Computed values

| Formula | Case | Theory | Remark | log10 of the ratio of the uptake rate on Cu(111) to that on HfO$_2$ at 150 °C | log10 of the ratio of the uptake rate on Cu(111) to that on HfO$_2$ at 250 °C |
|---|---|---|---|---|---|
| bare Cu(111) versus amorphous HfO2 with 6.7 OH per nm² | initial uptake of HfI4 after the inhibitor acetylacetone (enol) (100 Pa; a layer with a one-molecule gap in each cell wherever it stays), precursor at 10 Pa | transition-state theory on rev-vdW-DF2//r2SCAN+rVV10 (no better than guessing on published processes) | this method missed its lab check on sticking probabilities; first steps on ideal surfaces, not a film's selectivity; one patch of a glass that a learned potential made; this approach missed its lab check on selectivity; uptake on Cu(111) may be too high; uptake on HfO2 is rough | 7.2 | 6.9 |